gas-phase dissociative electron attachment e⁻ + AlMe2(PH3) → AlMe(PH3) + CH3⁻ | PBE0-D3(BJ)//ωB97X-D3(BJ) (remark: not checked against measurements) | thermochemical threshold energy at 0 K 2.38 eV
gas-phase dissociative ionization e⁻ + BCl2(OMe) → BCl2 + OCH3⁺ (rearranged) + 2 e⁻ | CCSD(T)//ωB97X-D3(BJ) (remark: not checked against measurements) | thermochemical threshold energy at 0 K 13.00 eV
the gas-phase ion-pair formation e⁻ + SiFClBrI → SiFBrI⁺ + Cl⁻ + e⁻ | B2GP-PLYP-D3(BJ)//ωB97X-D3(BJ) (remark: not checked against measurements) | thermochemical threshold energy at 0 K 8.70 eV
the gas-phase ion-pair formation e⁻ + CuCl(NMe3) → CuCl⁻ + NMe3⁺ + e⁻ | ωB97M-V//ωB97X-D3(BJ) (remark: not checked against measurements) | thermochemical threshold energy at 0 K 8.27 eV